Computed values

Mg-Au-In compound MgAuIn (No. 216), (110) face, 4.5 Å thin film
functional: TASK
remark: doubtful
work function: 3.7 eV

Ba2SnBi2 (P4/mbm), (100) surface, 8.4 Å film
functional: r2SCAN
work function: 2.6 eV

ZrCoSi (P4/nmm), (100) surface, 9.3 Å film
functional: PBEsol
work function: 4.0 eV

Cr-Co compound CrCo₃, (0001) slab, roughly 8 Å in thickness, outermost Co sites occupied by Ir
functional: HSE06
remark: doubtful: the run may have ended in a false, metastable or unconverged electronic or spin state
work function: 4.9 eV